First-principles data

[r2SCAN+SOC] Si5CGe4 in I-4m2, at 3 GPa: computed Eg = 0.00 eV
[r²SCAN] Ga2Al3O8 in C2/m, -2% biaxial strain in the (010) plane: V/N = 9.5 Å^3/atom
[vdW-DF2] BaSrZn2SiSn in P3m1: near-Fermi-level density of states (DOS, window half-width ≈ 0.2 eV) = 0.251 states/eV per atom
[PBEsol] BaSbBiO6 in P312 (remark: without LO-TO splitting): maximum zone-center phonon frequency (no LO-TO splitting) = 614 cm-1